Simulation summary

- Ca3Ag2Ga [P4/mmm]: r²SCAN (remark: doubtful) single-crystal elastic constant C11 51.22 GPa, single-crystal elastic constant C12 38.29 GPa, single-crystal elastic constant C33 61.61 GPa